Calculated properties

We ran r²SCAN on barium nickel carbide (Ba2NiC2) (space group #164) and found that its largest atomic moment is 0.15 μB, its magnetisation is 0.12 T and its size of the spin polarisation at Fermi level is 15 %.
When BaMn(CO3)2 (space group #167) is calculated with r²SCAN, the largest atomic moment is 4.23 μB, the magnetisation is 0.00 T and the lead of parallel spins over the best other order is -12 meV per magnetic atom.
We ran r²SCAN on rutile VO2 (space group P42/mnm) and found that its largest atomic moment is 0.89 μB, its magnetisation is 0.40 T and its size of the spin polarisation at Fermi level is 100 %.
When lutetium manganese sulfide (Lu4MnS7) (space group #8) is calculated with r²SCAN, the largest atomic moment is 4.34 μB, the magnetisation is 0.00 T and the lead of parallel spins over the best other order is -10 meV per magnetic atom.
When PuSc4 (space group Amm2) is calculated with PBE, the largest atomic moment is 5.36 μB, the magnetisation is 0.00 T, the size of the spin polarisation at Fermi level is 0.0 % and the lead of parallel spins over the best other order is -109 meV per magnetic atom.
We ran HSE06 on rutile PdF2 (space group #136) and found that its largest atomic moment is 1.44 μB, its magnetisation is 0.00 T and its lead of parallel spins over the best other order is -75 meV per magnetic atom.
We ran r²SCAN on Cs2Np2F13 (space group P-3) and found that its largest atomic moment is 1.38 μB, its magnetisation is 0.00 T and its size of the spin polarisation at Fermi level is 0.0 %.
We ran r2SCAN+U on iron titanium niobium oxide (FeTiNbO6) (space group #102) and found that its largest atomic moment is 4.01 μB, its magnetisation is 0.00 T and its lead of parallel spins over the best other order is -7 meV per magnetic atom.
We ran r²SCAN on CrThS3 (space group Pnma) and found that its largest atomic moment is 3.26 μB, its magnetisation is 0.00 T and its lead of parallel spins over the best other order is -10 meV per magnetic atom.
We ran HSE06 on stannite-type Ag2FeSnS4 and found that its largest atomic moment is 3.47 μB and its magnetisation is 0.00 T.
When Cr5F12 (space group C2/m) is calculated with r2SCAN+U, the largest atomic moment is 3.04 μB, the magnetisation is 0.47 T and the lead of parallel spins over the best other order is -43 meV per magnetic atom.
When yttrium scandium germanide (Y2ScGe2) (space group #62) is calculated with r²SCAN, the largest atomic moment is 0.21 μB, the magnetisation is 0.00 T, the size of the spin polarisation at Fermi level is 0.0 % and the lead of parallel spins over the best other order is -6 meV per magnetic atom.
When beryllium manganese oxide (Be2MnO3) (space group #9) is calculated with r2SCAN+U, the largest atomic moment is 4.08 μB, the magnetisation is 0.00 T and the lead of parallel spins over the best other order is -37 meV per magnetic atom.
We ran r²SCAN on Cs2Ni(PO4)(OH) (space group #9) (remark: the magnetic order is undecided) and found that its largest atomic moment is 1.63 μB, its magnetisation is 0.13 T and its lead of parallel spins over the best other order is 0.0 meV per magnetic atom.
When magnesium chromium sulfide (Mg3CrS4) (space group #140) is calculated with HSE06, the largest atomic moment is 3.49 μB, the magnetisation is 0.00 T and the lead of parallel spins over the best other order is -5 meV per magnetic atom.
We ran r²SCAN on calcium lanthanum titanium oxide (CaLaTi2O6) (space group #155) and found that its largest atomic moment is 0.20 μB, its magnetisation is 0.06 T, its size of the spin polarisation at Fermi level is 15 % and its lead of parallel spins over the best other order is 5 meV per magnetic atom.
We ran r²SCAN on potassium iron selenide (KFeSe2) (space group #33) and found that its largest atomic moment is 3.45 μB, its magnetisation is 0.00 T and its lead of parallel spins over the best other order is -473.4 meV per magnetic atom. As measured, KFeSe2 (C2/c) has an ordered moment of 3 μB (for Fe, moment perpendicular to chain).
When manganese titanium telluride (MnTi2Te6) (space group #164) is calculated with r2SCAN+rVV10 (remark: the magnetic order is undecided), the largest atomic moment is 3.53 μB, the magnetisation is 0.15 T, the size of the spin polarisation at Fermi level is 38 % and the lead of parallel spins over the best other order is 0.0 meV per magnetic atom.
We ran r²SCAN on BaMnO2 (space group P3121) and found that its largest atomic moment is 3.54 μB, its magnetisation is 0.00 T and its lead of parallel spins over the best other order is -164 meV per magnetic atom.
When CrAsTe3 (space group #166) is calculated with r2SCAN+rVV10 (remark: the magnetic order is undecided), the largest atomic moment is 3.24 μB, the magnetisation is 0.00 T and the lead of parallel spins over the best other order is -0.6 meV per magnetic atom.
When LiCu3O3 (space group P4/mmm) is calculated with r²SCAN, the largest atomic moment is 0.52 μB, the magnetisation is 0.00 T, the size of the spin polarisation at Fermi level is 0.0 % and the lead of parallel spins over the best other order is -90 meV per magnetic atom.
When nickel oxide (NiO) (space group #194) is calculated with HSE06, the largest atomic moment is 1.67 μB, the magnetisation is 0.00 T and the lead of parallel spins over the best other order is -82 meV per magnetic atom. Measurements on NiO (rock salt, Fm-3m) find an ordered moment of 2 μB (for Ni).
We ran r²SCAN on Cu3MnFeS4 (space group I-42m) and found that its largest atomic moment is 3.98 μB, its magnetisation is 0.31 T, its size of the spin polarisation at Fermi level is 2 % and its lead of parallel spins over the best other order is -174 meV per magnetic atom.
When CsNiO2 (space group I-42d) is calculated with r²SCAN, the largest atomic moment is 1.62 μB, the magnetisation is 0.00 T and the lead of parallel spins over the best other order is -309 meV per magnetic atom.
When RbCr(C2O4)2·2H2O (space group #12) is calculated with r²SCAN, the largest atomic moment is 2.41 μB, the magnetisation is 0.00 T and the lead of parallel spins over the best other order is 0.0 meV per magnetic atom.
When chromium vanadium fluoride (CrVF5) (space group #15) is calculated with r2SCAN+rVV10, the largest atomic moment is 3.02 μB, the magnetisation is 0.00 T and the lead of parallel spins over the best other order is -1 meV per magnetic atom. As measured, it has a saturation moment per atom of 0.123 μB.
When GdO(OH) (space group #29) is calculated with r²SCAN, the largest atomic moment is 6.86 μB, the magnetisation is 0.00 T and the lead of parallel spins over the best other order is -3 meV per magnetic atom.
We ran r²SCAN on KMnAlAs2 (space group I-4m2) and found that its largest atomic moment is 3.90 μB, its magnetisation is 0.00 T and its lead of parallel spins over the best other order is -247.4 meV per magnetic atom.
When uranium osmium boride (UOsB4) (space group #65) is calculated with r²SCAN, the largest atomic moment is 1.52 μB, the magnetisation is 0.00 T, the size of the spin polarisation at Fermi level is 0.0 % and the lead of parallel spins over the best other order is -8 meV per magnetic atom.
We ran PBE on lanthanum manganese arsenide (LaMn2As2) (space group #139) and found that its largest atomic moment is 3.10 μB, its magnetisation is 0.00 T, its size of the spin polarisation at Fermi level is 0.0 % and its lead of parallel spins over the best other order is -17 meV per magnetic atom.
When manganese molybdenum bromide (MnMoBr5) (space group #12) is calculated with r2SCAN+U+rVV10, the largest atomic moment is 4.44 μB, the magnetisation is 0.00 T and the lead of parallel spins over the best other order is -196 meV per magnetic atom.
We ran r²SCAN on LaEuScZrO6 (space group #4) (remark: the magnetic order is undecided) and found that its largest atomic moment is 6.67 μB, its magnetisation is 0.60 T and its lead of parallel spins over the best other order is 0.0 meV per magnetic atom.